Formula, Symmetry, Case, Theory, Remark, Result
W2RhNi, Pmm2, -, r2SCAN meta-GGA, -, electronic density of states near the Fermi level (within about 0.2 eV) 0.647 states/eV per atom; average Fermi velocity 4.430 10⁵ m/s; direction-averaged Drude plasma frequency 5.512 eV; direction-averaged ρλ 8.645 10⁻¹⁶ Ω m²
La2AgAuIn2Ga4, C2, -0.8% (001) biaxial strain, r2SCAN meta-GGA, -, electronic density of states near the Fermi level (within about 0.2 eV) 0.293 states/eV per atom; energy relative to the unstrained structure 1.333 meV atom⁻¹; mean in-plane stress σ_∥ (positive = tensile) -1.265 GPa
Pt3Si, Pm-3m, -, OFR2, -, electronic density of states near the Fermi level (within about 0.2 eV) 0.365 states/eV per atom; average Fermi velocity 3.286 10⁵ m/s
CoSi2, P4/mmm, -, OFR2, -, electronic density of states near the Fermi level (within about 0.2 eV) 0.506 states/eV per atom; average Fermi velocity 3.157 10⁵ m/s; spin polarization around the Fermi energy -52.49 %; largest atomic spin magnetic moment 0.287 μB
In4S3SeTe2, R3m, -, vdW-DF3-opt2, -, electronic density of states near the Fermi level (within about 0.2 eV) 0.182 states/eV per atom
Ti3InC, Cmmm, at the lattice parameters of Ti3InN, HSE06 hybrid DFT, -, electronic density of states near the Fermi level (within about 0.2 eV) 0.371 states/eV per atom
Ag2CdPbO4, I-42m, -, PBEsol+D3(BJ), -, electronic density of states near the Fermi level (within about 0.2 eV) 0.341 states/eV per atom
ordered Ta0.25Nb0.75, P2/m, -, DFT-LDA, -, electronic density of states near the Fermi level (within about 0.2 eV) 1.445 states/eV per atom; average Fermi velocity 4.284 10⁵ m/s
TiIn3, I4/mmm, -, WC, -, electronic density of states near the Fermi level (within about 0.2 eV) 0.517 states/eV per atom; average Fermi velocity 4.393 10⁵ m/s
Ti2MoAl2, Amm2, -, MS-PBEl, -, electronic density of states near the Fermi level (within about 0.2 eV) 0.688 states/eV per atom
CoMn, Pm-3m, -, rSCAN, -, electronic density of states near the Fermi level (within about 0.2 eV) 0.833 states/eV per atom; average Fermi velocity 3.424 10⁵ m/s; spin polarization around the Fermi energy 66.15 %; largest atomic spin magnetic moment 3.233 μB
La2LuSnN, P4/mmm, -, TM, doubtful: the cell isn't fully relaxed, electronic density of states near the Fermi level (within about 0.2 eV) 0.801 states/eV per atom
InAlPb2, P4/mmm, -, r2SCAN meta-GGA, -, electronic density of states near the Fermi level (within about 0.2 eV) 0.425 states/eV per atom; average Fermi velocity 10.60 10⁵ m/s
CSi4, Imma, -, DFT-LDA, -, electronic density of states near the Fermi level (within about 0.2 eV) 0.122 states/eV per atom
LiZnGe, F-43m, -, r2SCAN+SOC, -, electronic density of states near the Fermi level (within about 0.2 eV) 0.344 states/eV per atom; average Fermi velocity 11.03 10⁵ m/s
MgHfRhGa, F-43m, -, N12-SX, -, electronic density of states near the Fermi level (within about 0.2 eV) 0.356 states/eV per atom; average Fermi velocity 6.276 10⁵ m/s
Ni3Si2, R-3m, -, GGA-PBEsol, -, electronic density of states near the Fermi level (within about 0.2 eV) 0.537 states/eV per atom
TiTaPd2Si2, Amm2, -, r2SCAN meta-GGA, -, electronic density of states near the Fermi level (within about 0.2 eV) 0.682 states/eV per atom
CuAg, I41/amd, -, HSE06 hybrid DFT, -, electronic density of states near the Fermi level (within about 0.2 eV) 0.235 states/eV per atom; average Fermi velocity 14.17 10⁵ m/s; G_VRH 23.69 GPa; VRH Young's modulus 65.98 GPa; C11 110.8 GPa; C12 102.3 GPa
NbRu, Cmcm, -, DFT-LDA, -, electronic density of states near the Fermi level (within about 0.2 eV) 0.767 states/eV per atom; average Fermi velocity 4.027 10⁵ m/s
ZrNiCuAl, F-43m, +1.5% biaxial strain in the (001) plane, HSE06 hybrid DFT, -, electronic density of states near the Fermi level (within about 0.2 eV) 0.290 states/eV per atom; average Fermi velocity 4.982 10⁵ m/s; energy relative to the unstrained structure 3.894 meV atom⁻¹; mean in-plane stress σ_∥ (positive = tensile) 2.870 GPa
Pd2Cu2InSn, I4mm, -, GGA-PBEsol, -, electronic density of states near the Fermi level (within about 0.2 eV) 0.386 states/eV per atom
Mg2CuAl, Amm2, -, r2SCAN meta-GGA, -, electronic density of states near the Fermi level (within about 0.2 eV) 0.300 states/eV per atom; average Fermi velocity 9.260 10⁵ m/s; direction-averaged Drude plasma frequency 6.760 eV; direction-averaged ρλ 11.23 10⁻¹⁶ Ω m²
MgLu3O, Pm-3m, +1% (111) biaxial strain, GGA-PBEsol, -, electronic density of states near the Fermi level (within about 0.2 eV) 0.533 states/eV per atom; energy relative to the unstrained structure 2.134 meV atom⁻¹; mean in-plane stress σ_∥ (positive = tensile) 1.712 GPa
CdSn3Se4, P4/mmm, +1.5% shear strain between [100] and [001], HSE03, -, electronic density of states near the Fermi level (within about 0.2 eV) 0.058 states/eV per atom; energy relative to the unstrained structure 0.338 meV atom⁻¹; σ_shear 0.272 GPa
SrZrAu2, P4/mmm, -, AM05, -, electronic density of states near the Fermi level (within about 0.2 eV) 0.933 states/eV per atom; average Fermi velocity 3.294 10⁵ m/s; C12 82.49 GPa
MgMn2NAs, Cmcm, -, r2SCAN meta-GGA, "doubtful: a missing or small moment may come from starting with too little spin, or none", electronic density of states near the Fermi level (within about 0.2 eV) 0.782 states/eV per atom; G_VRH 77.65 GPa; VRH Young's modulus 202.0 GPa
TiIr, Cmmm, -1.5% (001) biaxial strain, HSE06 hybrid DFT, -, electronic density of states near the Fermi level (within about 0.2 eV) 0.359 states/eV per atom; average Fermi velocity 4.047 10⁵ m/s; energy relative to the unstrained structure 11.97 meV atom⁻¹; mean in-plane stress σ_∥ (positive = tensile) -8.775 GPa
D019 Ni3In, -, +1.5% (11-20) biaxial strain, HISS, doubtful: the cell isn't fully relaxed, electronic density of states near the Fermi level (within about 0.2 eV) 0.281 states/eV per atom; spin polarization around the Fermi energy -10.10 %; largest atomic spin magnetic moment 0.950 μB; energy relative to the unstrained structure 37.67 meV atom⁻¹; mean in-plane stress σ_∥ (positive = tensile) 4.005 GPa
BaIr2B2, Fddd, -, HSE06 hybrid DFT, -, electronic density of states near the Fermi level (within about 0.2 eV) 0.143 states/eV per atom
CaIr2O6, P-31m, on the lattice of BaIr2O6, vdW-DF2, -, electronic density of states near the Fermi level (within about 0.2 eV) 0.852 states/eV per atom; spin polarization around the Fermi energy 57.94 %; largest atomic spin magnetic moment 0.567 μB
AuAg, P-6m2, -, r2SCAN+rVV10, -, electronic density of states near the Fermi level (within about 0.2 eV) 0.229 states/eV per atom; average Fermi velocity 12.68 10⁵ m/s